## o-HfO2(100) on a-Al2O3, Hf atom (bonded to 6 O at 2.01 to 2.14 Å; 1.6 Å into the orthorhombic HfO2 from the interface) in a stack
HSE06 results
remark: one small model of the interface
intrinsic-atomic-orbital (IAO) charge of Hf (ground state): 1.52 e

## HfO2 on SiO2 (both amorphous, model 2), Hf atom (bonded to 7 O at 2.04 to 2.36 Å; 5.4 Å into the amorphous HfO2 from the interface) in a stack
HSE06 results
remark: one small model of the interface
intrinsic-atomic-orbital (IAO) charge of Hf (ground state): 1.57 e

## amorphous InGaZnO4 with an amorphous HfO2 overlayer, Hf atom (bonded to 6 O at 2.02 to 2.27 Å and 1 F at 2.19 Å; bonded to the added F; 2.2 Å into the amorphous HfO2 from the interface) at an O vacancy with added 2 F (charge +2; 0.9 Å into the amorphous HfO2 from the interface) in a stack
HSE06 results
remark: one small model of the interface; includes a wider rearrangement of the stack; atoms move off their sites
intrinsic-atomic-orbital (IAO) charge of Hf (ground state): 1.52 e

## amorphous In3GaZn2O8 with an amorphous HfO2 overlayer, Hf atom (bonded to 5 O at 1.90 to 2.10 Å; 4.5 Å from the defect's centre; 1.6 Å into the amorphous HfO2 from the interface) at an O vacancy with added H (charge +3; 0.3 Å into the amorphous HfO2 from the interface) in a stack
HSE06 results
remark: one small model of the interface; includes a wider rearrangement of the stack; atoms move off their sites; the passivant doesn't stay bonded at the defect
intrinsic-atomic-orbital (IAO) charge of Hf (ground state): 1.54 e

## o-Hf0.5Zr0.5O2(100) on a-SiO2, Hf atom (bonded to 5 O at 1.94 to 2.32 Å and 1 Zr at 3.38 Å; 1.8 Å from the defect's centre; 1.5 Å into the orthorhombic Hf0.5Zr0.5O2 from the interface) at an O vacancy (charge -2; 1.8 Å into the orthorhombic Hf0.5Zr0.5O2 from the interface) in a stack
HSE06 results
remark: one small model of the interface; the alloy is an ordered stand-in
intrinsic-atomic-orbital (IAO) charge of Hf (ground state): 1.08 e

## o-Hf0.5Zr0.5O2(100) on a-Al2O3, Hf atom (bonded to 7 O at 2.02 to 2.28 Å; 6.4 Å into the orthorhombic Hf0.5Zr0.5O2 from the interface) in a stack
HSE06 results
remark: one small model of the interface; the alloy is an ordered stand-in
intrinsic-atomic-orbital (IAO) charge of Hf (ground state): 1.55 e

## HfO2/Si(001), Hf atom (bonded to 5 O at 2.01 to 2.11 Å; 3.6 Å into the amorphous HfO2 from the interface) in a stack
HSE06 results
remark: one small model of the interface
intrinsic-atomic-orbital (IAO) charge of Hf (ground state): 1.62 e

## HfSiO4/Si(001), Hf atom (bonded to 6 O at 2.03 to 2.18 Å; 6.1 Å into the amorphous HfSiO4 from the interface) in a stack
HSE06 results
remark: one small model of the interface
intrinsic-atomic-orbital (IAO) charge of Hf (ground state): 1.66 e

## amorphous InGaZn4O7 with an amorphous HfO2 overlayer, Hf atom (bonded to 6 O at 1.95 to 2.43 Å; 5.9 Å into the amorphous HfO2 from the interface) in a stack
HSE06 results
remark: one small model of the interface
intrinsic-atomic-orbital (IAO) charge of Hf (ground state): 1.60 e

## amorphous HfO2 on single-layer WS2, Hf atom (bonded to 6 O at 1.95 to 2.43 Å; 2.0 Å from the defect's centre; 2.2 Å into the amorphous HfO2 from the interface) at an O dangling bond (backed by two Hf) (charge -1; 1.2 Å into the amorphous HfO2 from the interface) in a stack
HSE06 on HSE06+D3(BJ) geometries results
remark: one small model of the interface
intrinsic-atomic-orbital (IAO) charge of Hf (ground state): 1.55 e

## HfO2/InAs(001) stack (In-terminated substrate), Hf atom (bonded to 6 O at 1.94 to 2.29 Å; 5.6 Å into the amorphous HfO2 from the interface) in a stack
HSE06 results
remark: one small model of the interface
intrinsic-atomic-orbital (IAO) charge of Hf (ground state): 1.50 e

## amorphous In2O3 with an amorphous HfO2 overlayer, Hf atom (bonded to 6 O at 1.96 to 2.47 Å; 3.4 Å from the defect's centre; 1.0 Å into the amorphous HfO2 from the interface) at an O vacancy with added NH (charge +2; 1.3 Å into the amorphous In2O3 from the interface) in a stack
HSE06 results
remark: one small model of the interface; includes a wider rearrangement of the stack
intrinsic-atomic-orbital (IAO) charge of Hf (ground state): 1.56 e